vdW-DF-cx gives the (010) surface of CaLaAgTe3 in P21/m (10.8 Å film) (remark: doubtful: it includes the strain energy of another functional's geometry) a surface energy of 0.9 J/m². HSE gives Co3Tl2O8 in C2/m a net moment of 0.1 μB per atom.